Computed values

Calculations on Al on Sn's site in Ba2Sn3O8 (space group C2/m) (site 2a at 0 0 0) with r2SCAN with HSE06 band edges yield an acceptor ionization energy (0/-1) of 1.80 eV and a (0/-1) charge transition level below the CBM of 2.06 eV.

Calculations on the (10-11) surface of Sc4Ru3Al (space group R-3m) (ending in Sc over Ru, Sc and Ru) with r2SCAN yield a work function Φ of 3.20 eV.

Calculations on Si on Ga's site next to interstitial O in β-Ga2O3 (space group C2/m) with PBE0 yield a binding energy Eb (Si(Ga)⁺¹ + Oᵢ⁰ -> (Si(Ga)–Oᵢ)⁺¹, positive if bound) of 0.18 eV and a binding energy Eb (Si(Ga)⁺¹ + Oᵢ⁻² -> (Si(Ga)–Oᵢ)⁻¹, positive if bound) of 1.09 eV.

With HSE06, we obtain for a missing iodine atom in alpha-BeI₂ (space group Ibam) a (+1/0) charge transition level above the VBM of 2.52 eV, a donor ionization energy (+1/0) of 2.25 eV, an acceptor ionization energy (0/-1) of 3.37 eV and a (0/-1) charge transition level below the CBM of 1.41 eV.

Calculations on the (100) surface of rock-salt YSe (YSe-terminated, with YSe beneath) with r2SCAN yield a work function Φ of 2.74 eV.

With r2SCAN+rVV10 with HSE06 band edges, we obtain for niobium incorporated on the zirconium sublattice in ZrS₂ (space group R3̄m) a (+1/0) charge transition level above the VBM of 1.03 eV and a donor ionization energy (+1/0) of 0.60 eV.

With r2SCAN, we obtain for the (101̄0) surface of ZnO (space group P6₃mc) (Zn₃O₃-terminated, with Zn₃O₃ beneath, from the bulk band edges) a valence band maximum below the vacuum level of 6.15 eV. Experiment gives ZnO (zincite, P63mc) an ionisation energy of 7.8 eV (film, nanostructure, nanocrystalline coating, surface not cleaned in vacuum, XPS valence band edge).

With r2SCAN+rVV10 with HSE06 band edges, we obtain for N on O's site in SbPO4 (space group P21/m) (site 2e at 0.83 0.25 0.33, in the growth that favours it most) a formation energy at the VBM for charge state +1 of 2.51 eV, a formation energy at the VBM for charge state 0 of 2.52 eV and a formation energy at the VBM for charge state -1 of 4.00 eV.

With r2SCAN, we obtain for the (0001) surface of LiScS₂ (space group R3̄m) (terminated by half a layer of Li, with S beneath, from the bulk band edges) a valence band maximum below the vacuum level of 4.42 eV.

Calculations on PdB₂S₄O₁₆ (space group P1̄) with r2SCAN+rVV10 yield a theoretical single-layer band gap of 2.31 eV and a theoretical monolayer direct band gap of 2.33 eV.

Calculations on the (0001) surface of 2H-NbS2 (space group P63/mmc) (ending in S over Nb) with r2SCAN+rVV10 yield a cleavage energy per unit area of 24.5 meV Å⁻² and a direction-averaged surface stress (tensile positive) of 0.0 N/m.

With DD-RSH-CAM, we obtain for Si on Al's site in delafossite AgAlO2 (space group R-3m) a (+1/0) charge transition level above the VBM of 3.42 eV and a donor ionization energy (+1/0) of 0.07 eV.

Calculations on the (103) surface of Sr₃V₂H₂O₅ (space group Immm) (H-terminated, with Sr and VO beneath, from the bulk band edges) with r2SCAN yield an electron affinity (EA) of 2.72 eV.

With r2SCAN, we obtain for the (100) surface of LiCa2Si3 (space group Pnnm) (ending in half a plane of Li over Ca) a work function Φ of 3.25 eV.

With r2SCAN, we obtain for a dilute Ir solute in WC-type NbN (space group P-6m2) (remark: it replaces Nb; with a chemical potential of -1.63 eV for the replaced atom) a solution energy E_sol (elemental solute reference) of 3.16 eV.

With r2SCAN+rVV10 with HSE06 band edges, we obtain for S vacancy in MgHg2S3 (space group Cmc21) (site 8b at 0.16 0.33 0.88, in the growth that favours it most) a formation energy at the VBM for charge state +2 of -0.52 eV, a formation energy at the VBM for charge state 0 of 1.29 eV, a formation energy at the VBM for charge state -1 of 3.40 eV and a formation energy at the VBM for charge state -2 of 5.24 eV.

Calculations on a missing cadmium atom in HgCdTeSe (space group R3m) (in the growth environment that most promotes this defect) with r2SCAN+rVV10 with HSE06 band edges yield a ΔHf (EF = E_VBM + Eg/2) of 1.05 eV.

Calculations on ScAlPo₃ (space group Ama2) with r2SCAN+rVV10 yield a theoretical single-layer band gap of 0.65 eV, a theoretical monolayer direct band gap of 0.66 eV and a theoretical SOC-included band gap Eg of the monolayer of 0.00 eV.

With r2SCAN with HSE06 band edges, we obtain for lithium incorporated on the magnesium sublattice in MgZnO₂ (space group P3m1) (remark: further charges may be stable) a number of unpaired electrons per defect of charge 0 of 1 and a number of unpaired electrons per defect of charge -1 of 0.00.

With HSE06, we obtain for a magnesium–magnesium defect pair (Mg(Si)–Mg(Si)) in 4H-SiC (space group P6₃mc) (remark: Mg_Si–Mg_Si can rearrange into a lower defect) a (+1/0) charge transition level above the VBM of 0.26 eV, a donor ionization energy (+1/0) of 2.88 eV, an acceptor ionization energy (0/-1) of 0.65 eV, a (0/-1) charge transition level below the CBM of 2.49 eV, a (-1/-2) charge transition level above the VBM of 1.06 eV and a (-1/-2) charge transition level below the CBM of 2.08 eV.

With HSE06, we obtain for Si on Sc's site next to interstitial H in cubic Sc2O3 (space group Ia-3) (remark: shallow levels aren't counted) a maximum stable defect charge q of 2 e and a min. stable charge state of -2 e.

With r2SCAN with HSE06 band edges, we obtain for aluminum incorporated on the zinc sublattice in wurtz-stannite Cu₂ZnSiS₄ (remark: further charges may be stable) a number of unpaired electrons per defect of charge +1 of 0.00 and a number of unpaired electrons per defect of charge 0 of 1.

Calculations on Ca₄Ti₄O₁₁ (space group P1) with r2SCAN+U yield an energy above hull (E_hull) of 72 meV/atom and a D_calc of 3.87 g/cm³.

With r2SCAN, we obtain for the (111) surface of Ca₂TiO₄ (space group Fddd) (Ca-terminated, with O beneath) a γ_surf of 0.74 J/m^2.